{"formula": "TiMo3V2N6", "sg": "#156", "xc": "DFT-PBEsol", "density of states within about 0.4 eV of the Fermi level [states/eV per atom]": 0.446}
{"formula": "Li7Mg5Ni4Ag2", "sg": "#8", "case": "+1% biaxial strain in the (001) plane", "xc": "DFT-r2SCAN", "density of states within about 0.4 eV of the Fermi level [states/eV per atom]": 0.398, "energy relative to the unstrained cell [meV/atom]": 0.993, "mean in-plane stress, positive in tension [GPa]": 1.038}
{"formula": "SrMoO3", "sg": "Imma", "case": "-0.8% biaxial strain in the (001) plane", "xc": "EV93", "density of states within about 0.4 eV of the Fermi level [states/eV per atom]": 0.392}
{"formula": "CaAuAl", "sg": "#62", "xc": "DFT-PBEsol", "density of states within about 0.4 eV of the Fermi level [states/eV per atom]": 0.453}
{"formula": "Ag6AsPTe8", "sg": "#6", "xc": "DFT-r2SCAN", "density of states within about 0.4 eV of the Fermi level [states/eV per atom]": 0.210}
{"formula": "Sn2As3O10", "sg": "Cm", "case": "on the lattice of Sn2P3O10", "xc": "DFT (LDA)", "density of states within about 0.4 eV of the Fermi level [states/eV per atom]": 0.186}
{"formula": "MoRuIrO6", "sg": "#164", "case": "P-3m1 order with 33% unlike pairs", "xc": "DFT-PBEsol", "remark": "not the ground state", "density of states within about 0.4 eV of the Fermi level [states/eV per atom]": 0.354, "spin polarisation near the Fermi level [%]": -19.79, "largest spin moment on one atom [μB]": 1.606, "energy relative to the P3m1 order [meV/atom]": 2.830}
{"formula": "In4Ga2N3As3", "sg": "#156", "case": "+2.25% biaxial strain in the (0001) plane, other dimensions held", "xc": "DFT-HSE06", "density of states within about 0.4 eV of the Fermi level [states/eV per atom]": 0.086}